With HISS, we obtain for Ca2HfZrAs4 (space group P2/m) a computed band gap of 0.0 eV. Calculations on Mg2SeTe (space group #122) ((100)-plane biaxial strain: -0.75%) with evGW0@PBEsol yield a computed band gap of 3.6 eV.